Simulation summary

According to PBE+D3, NaNO2 (Imm2, no. 44) (uniaxially strained by +2% along [010]) has a computed minimum direct band gap of 2.584 eV. Experiment gives unstrained NaNO2 (Imm2) an optical gap of 3.14 eV (293 K).